Simulation summary

a-InGaZnO₄ (cooling rate 270 K/ps), In atom (bonded to 6 O; 3.41 Å from the defect) at an O vacancy (charge 0; the missing O was bonded to 1 In, 1 Ga and 2 Zn; nearest metals Zn at 1.7 Å, Zn at 1.7 Å, Ga at 1.7 Å, In at 2.4 Å and In at 3.4 Å) by HSE06 on r2SCAN geometries (remark: such values missed their lab check, which had only other elements; a learned potential made the glass; includes a lasting rearrangement of the glass) => quadrupole coupling C_Q of ¹¹⁵In -207 MHz
amorphous In2O3, In atom (bonded to 6 O at 2.11 to 2.31 Å), defect-free, quenched sample 4 by DFT (r2SCAN) (remark: such values missed their lab check, which had only other elements; a learned potential made the glass) => quadrupole coupling C_Q of ¹¹⁵In 143 MHz, field-gradient asymmetry η 0.83